## Cu3Nb2O8 (space group P-1), (010) surface, 14.4 Å film
vdW-DF2 results
remark: not the ground state; doubtful: it includes the strain energy of another functional's geometry
surface energy σ: 2.05 J m⁻²

## TiNi2Si6 (space group P-3m1), (10-10) surface, 12.8 Å film
HSEsol results
calculated energy gap: 0.00 eV

## Y<sub>2</sub>Au<sub>2</sub>Sn (1 0 0) surface (space group P4<sub>2</sub>/mnm), t<sub>film</sub> = 11.7 Å
HSE06 hybrid DFT results
work function φ: 3.40 eV

## Zn<sub>5</sub>S<sub>2</sub>SeTe<sub>2</sub> (0 1 0) surface (space group Cm), t<sub>film</sub> = 8.1 Å
r2SCAN+rVV10 results
E<sub>vac</sub> − E<sub>VBM</sub>: 5.85 eV

## Mg<sub>3</sub>RhAl<sub>3</sub>Si<sub>2</sub> (space group P31m), neutral missing silicon atom (VSi), supercell of 54 atoms
HSEsol results
remark: doubtful
mean density of states in a window of roughly ±0.4 eV centred on E<sub>F</sub>: 0.258 states/eV per atom

## Ti<sub>3</sub>GaCN (space group P-3m1), neutral missing titanium atom (VTi) (next to 3 N), supercell of 48 atoms
PBEsol+DMFT results
max. long-lived d moment (PM state): 0.109 μB
largest instantaneous d-shell magnetic moment: 1.536 μB

## V<sub>6</sub>RhCo (space group Pm-3), neutral cobalt on the vanadium site (Co<sub>V</sub>), 32-atom cell, μ<sub>i</sub> = μ<sub>i</sub>(pure element)
DFT (PBEsol) results
ΔE<sub>f</sub>: 0.43 eV

## YNi2B2C (space group I4/mmm), neutral Y vacancy, 30-atom cell, from the pure elements
DFT (PBEsol) results
ΔE<sub>f</sub>: 4.91 eV